DFT results

Within r²SCAN+rVV10, the reaction Hf(OtBu)4 → C16H35HfO4* + H* (by C-H scission; Hf(OtBu)4 = tetrakis(tert-butoxo)hafnium) at a full inhibitor layer of (dimethylamino)trimethylsilane (bound by SiMe3(NMe2) → SiC5H14N* + ½ H2; 2.0 per nm²) on clean W(110) (1.48 nm² supercell) is found to have a Bader charge of the reacting W atom at the transition state of 0.21 e, a Bader charge of the reacting C atom at the transition state of -0.26 e and a Bader charge of the reacting H atom at the transition state of -0.16 e.